DFT results

PdSi3P2 (P1)
functional: r2SCAN shifted to the HSE06 gap
refractive index (589 nm, 33° from c): 4.46
refractive index at 589 nm for light polarized at 24° to a: 4.83
real part of the refractive index at 589 nm with the electric field 27° off the b axis: 5.26

orthorhombic Mg₂MnGaN₄ (Pmn2₁)
functional: r2SCAN shifted to the HSE06 gap
refractive index along the a axis at 589 nm: 2.93
refractive index along the b axis at 589 nm: 2.73
RI at 589 nm (along c): 3.01

triclinic C₁₃H₁₆AgClN₂ (P1̄)
functional: r2SCAN+rVV10 shifted to the HSE06 gap
real part of the refractive index at 589 nm with the electric field 18° off the b axis: 1.68
refractive index at 589 nm for light polarized at 46° to a: 1.80
refractive index (589 nm, 39° from c): 1.87

tetragonal CeCrN₂H (P4/mmm)
functional: r2SCAN shifted to the HSE06 gap
refractive index perpendicular to the c axis at 589 nm: 4.97
RI at 589 nm (along c): 4.04